r²SCAN with half a core hole predicts that an O atom (neighbours Ga at 1.77 Å (which has 3 O), Ga at 1.83 Å (4 O), Zn at 2.08 Å (5 O); 3.12 Å from the defect) at an O vacancy (charge +2; the missing O was bonded to 1 In, 1 Ga and 1 Zn; nearest metals In at 2.1 Å, Ga at 2.4 Å, Zn at 2.7 Å, Ga at 3.6 Å and Ga at 3.7 Å) in amorphous InGaZnO<sub>4</sub> cooled from the melt at 3 K/ps (remark: such values missed their lab check; a learned potential made the glass; includes a lasting rearrangement of the glass) has an O K-edge NEXAFS onset shift referenced to the same atom without the defect of -1.27 eV and an O K-edge XAS centroid shift vs. the same atom in the defect-free structure of -0.29 eV. r²SCAN with half a core hole gives an O atom (of a hydroxyl; neighbours In at 2.18 Å (which has 5 O), In at 2.18 Å (6 O), In at 2.39 Å (6 O); H at 0.976 Å; 0.98 Å from the defect) at interstitial H (charge +1; as a hydroxyl; nearest metals In at 2.5 Å, In at 2.6 Å, In at 2.7 Å, Ga at 2.8 Å and Ga at 2.8 Å) in amorphous indium-gallium oxide (1:1 In:Ga) (remark: such values missed their lab check; a learned potential made the glass; includes a lasting rearrangement of the glass) an O K-edge NEXAFS onset shift referenced to the same atom without the defect of 2.40 eV and an O K-edge XAS centroid shift vs. the same atom in the defect-free structure of 1.56 eV. LAK with a full core hole on r²SCAN geometries gives an O atom (neighbours Ga at 1.83 Å (which has 4 O), Ga at 1.92 Å (4 O), Ga at 1.96 Å (5 O), Zn at 2.39 Å (5 O); 3.71 Å from the defect) at an O vacancy (charge +2; the missing O was bonded to 3 Ga; nearest metals Ga at 1.9 Å, Ga at 2.6 Å, Ga at 2.8 Å, Ga at 3.0 Å and Ga at 3.0 Å) in amorphous Ga-Zn oxide (Ga:Zn = 5:1) (remark: such values missed their lab check; a learned potential made the glass; includes a lasting rearrangement of the glass) an O K-edge NEXAFS onset shift referenced to the same atom without the defect of 0.76 eV and an O K-edge XAS centroid shift vs. the same atom in the defect-free structure of 0.11 eV. r²SCAN with a full core hole predicts that an O atom (of a hydroxyl; neighbours Ga at 1.90 Å (which has 4 O), Ga at 2.05 Å (5 O); H at 0.984 Å; 0.98 Å from the defect) at interstitial H (charge +1; as a hydroxyl; nearest metals Ga at 2.4 Å, Ga at 2.4 Å, Ga at 2.8 Å, Zn at 3.0 Å and Ga at 3.1 Å) in amorphous mixed oxide of indium, gallium and zinc in the atomic proportions 1:4:1 (remark: such values missed their lab check; a learned potential made the glass) has an O K-edge NEXAFS onset shift referenced to the same atom without the defect of 1.74 eV and an O K-edge XAS centroid shift vs. the same atom in the defect-free structure of 0.53 eV. LAK with a full core hole on r²SCAN geometries gives the O atom (of those within 4 Å) whose 1s level changes most at an O vacancy (charge +2) in amorphous indium-zinc oxide (2:1 In:Zn) (remark: such values missed their lab check; a learned potential made the glass; some sites aren't minima in HSE06; some sites include a lasting rearrangement of the glass) an O K-edge XANES onset-energy shift relative to the defect-free host at the same atom, averaged over the 4 sites coordinated by 3 In of -0.36 eV, an O K-edge onset shift relative to the same atom without the defect, averaged over the 9 sites bonded to 3 In and 1 Zn of -0.18 eV, an O K-edge XANES onset-energy shift relative to the defect-free host at the same atom, averaged over the 12 sites coordinated by 4 In of -0.36 eV, an average shift in the center of gravity of the O K-edge absorption spectrum relative to the same atom without the defect (35 sites) of -0.16 eV, a shift in the center of gravity of the O K-edge absorption spectrum relative to the same atom in the defect-free structure, lowest value among 35 sites of -0.75 eV and a highest value over 35 sites of the oxygen K-edge X-ray absorption centroid shift, referenced to the same atom without the defect of 0.41 eV. r²SCAN with half a core hole gives an O atom (neighbours Ga at 1.83 Å (which has 4 O), Ga at 1.88 Å (5 O), Ga at 1.91 Å (4 O); 3.2 Å from the defect) at an O vacancy (charge 0; the missing O was bonded to 2 Ga and 1 Zn; nearest metals Ga at 1.5 Å, Ga at 1.6 Å, Zn at 3.3 Å, Ga at 3.3 Å and Ga at 3.5 Å) in amorphous gallium-zinc oxide (2:1 Ga:Zn) (remark: such values missed their lab check; a learned potential made the glass) an O K-edge NEXAFS onset shift referenced to the same atom without the defect of -0.16 eV and an O K-edge XAS centroid shift vs. the same atom in the defect-free structure of 0.24 eV. r²SCAN with half a core hole predicts that a hydroxyl's O at interstitial H (charge +1) in amorphous gallium-zinc oxide (1:1 Ga:Zn) (remark: such values missed their lab check; a learned potential made the glass; some sites include a lasting rearrangement of the glass) has an O K-edge absorption onset shift relative to the same atom without the defect, maximum over 32 sites of 2.59 eV, a 1σ dispersion of the change in onset position of the oxygen K absorption edge over 32 sites of 0.40 eV, an O K-edge XANES onset-energy shift relative to the defect-free host at the same atom, averaged over the 6 sites coordinated by 2 Ga of 1.86 eV, an O K-edge onset shift relative to the same atom without the defect, averaged over the 12 sites bonded to 1 Ga and 1 Zn of 1.92 eV, an O K-edge onset shift relative to the same atom without the defect, averaged over the 9 sites bonded to 1 Ga and 2 Zn of 1.78 eV and an O K-edge XANES onset-energy shift relative to the defect-free host at the same atom, averaged over the 5 sites coordinated by 3 Zn of 2.21 eV. r²SCAN with half a core hole predicts that an O atom (of a hydroxyl; neighbours Ga at 1.86 Å (which has 4 O), In at 2.11 Å (6 O); H at 1.023 Å; 1.02 Å from the defect) at interstitial H (charge +1; as a hydroxyl; nearest metals Ga at 2.3 Å, In at 2.6 Å, In at 2.7 Å, In at 2.9 Å and In at 2.9 Å) in amorphous mixed oxide of indium, gallium and zinc in the atomic proportions 2:3:1 (remark: such values missed their lab check; a learned potential made the glass) has an O K-edge NEXAFS onset shift referenced to the same atom without the defect of 1.33 eV and an O K-edge XAS centroid shift vs. the same atom in the defect-free structure of 1.39 eV.